Calculated properties

ABBF (NH4Be2(BO3)F2) in R3, rhombohedral by r2SCAN+rVV10 -> volume per atom 8.2 Å^3/atom
Rh2Si3Te3 in Pc, monoclinic by HSE -> computed band-gap energy 0.33 eV